Calculations on the etch step (*O)3SiF + HF(g) → (*O)2SiF2 + *OH (HF breaking the Si-O back bond) on a-SiO<sub>2</sub> surface at a coverage of 4.1 F nm⁻² (Si center, neighbors before reaction F (1.56 Å), O (1.61 Å), O (1.62 Å) and O (1.64 Å), scission of the 1.64 Å bond, 1.45 nm² cell) with transition-state theory on RPBE//r2SCAN+rVV10 (remark: r2SCAN+rVV10 missed its lab check on barriers; one patch of a glass that a learned potential made; one site of one small amorphous model; the surface is metastable, as it has a lower form) yield a log10 of the rate of crossing the barrier in s⁻¹ (from the gas at 1 Torr, per free site, 25 °C) of -18.3, a log10 of the rate of crossing the barrier in s⁻¹ (from the gas at 1 Torr, per free site, 250 °C) of -9.4 and a log10 of the rate of crossing the barrier in s⁻¹ (from the gas at 1 Torr, per free site, 600 °C) of -4.6. Calculations on a Cl atom (bonded to 2 Hf of the surface) of the adsorbed product of the step ZrCl4 → ZrCl3* + Cl* on bare, unpassivated (-111) surface of the monoclinic polymorph of HfO<sub>2</sub> (surface concentration Γ = 0.76 nm⁻²) with r2SCAN+rVV10 (remark: the product may have lower forms) yield a shortest bond length Cl-Hf (to the surface) of 2.55 Å, a longest bond length Cl-Hf (to the surface) of 2.99 Å and a height above the adsorbate-free surface's top heavy atom of 0.9 Å. With rev-vdW-DF2, we obtain for the band of the symmetric Co-Cl stretch of Cl bonded to three Co (mixed with the motion of the slab's own bonds; one mode per cell) at the reacting site after the step MoO2Cl2 → MoO2Cl* + Cl* on bare (0001)-oriented Co (simulation cell of 0.8 nm²) (remark: not checked against measurements; the product may have lower forms) an infrared intensity (per cell, field normal to the surface) of 0.7 km/mol. Calculations on Nb (Im-3m) (shear plane (112), shear direction [11-1], remaining stresses zero) with r2SCAN (remark: the structure may change to another form before the highest stress) yield a true shear stress (at 8.8% shear strain) of 2.34 GPa, a true shear stress (at 10.5% shear strain) of 3.10 GPa, a true shear stress (at 14% shear strain) of 4.96 GPa, a true shear stress (at 17.5% shear strain) of 6.74 GPa, a true shear stress (at 21% shear strain) of 8.40 GPa and a true shear stress (at 24.5% shear strain) of 9.93 GPa. Calculations on a zinc substitutional (Zn<sub>Si</sub>) in Si (net spin moment: 1 μB for charge -1, 0 μB for charge -2) with r2SCAN (remark: this level is far from its measurements; from an extrapolated curve; such values missed their lab check) yield a relaxation energy (charge -1, from the geometry of charge -2) of 0.05 eV and a Huang Rhys factor (charge -1, from the geometry of charge -2) of 2.2. With r2SCAN+rVV10, we obtain for polar o-Hf<sub>0.5</sub>Zr<sub>0.5</sub>O<sub>2</sub> co-doped on the cation sublattice with Al (12.5%) and Mo (6.25%) (zero stress, single Hf<sub>13</sub>Zr<sub>13</sub>Al<sub>4</sub>Mo<sub>2</sub>O<sub>64</sub> SQS, single domain, axis 1 ∥ long axis, axis 3 ∥ P (fluorite reference)) (remark: not checked against measurements) a piezoelectric constant d33,f of a clamped film (along c) of -6.12 pm/V. With DD-RSH-CAM, we obtain for Bi on P's site in zinc-blende GaP (F-43m) a highest stable charge of 1 e and a lowest stable charge of 0.00 e. With HSE06, we obtain for a silicon monovacancy near the interface of Si<sub>4</sub>O<sub>5</sub>N<sub>2</sub> with the (001) face of silicon (0.6 Å inside Si, measured from interface 2, 2 O + 2 Si bonded) (remark: one site in one model; includes a wider rearrangement of the stack; the carrier is trapped on other atoms nearby; its rebonding leaves an atom further out short of a bond; this method missed its lab check) an effective correlation energy U (charge +1) of -0.41 eV.